Computed values

At the N12 level, ordered In$_{0.25}$Al$_{0.75}$P$_{0.25}$As$_{0.75}$(11$\bar{2}$0) surface (space group P3m1, No. 156) (8.1 Å thick) shows an ionization energy of 5.12 eV.
At the DFT-LDA level, Ni$_{4}$Ir(101) surface (space group I4/m, No. 87) (9.0 Å thick) shows a calculated E$_{gap}$ of 0.00 eV.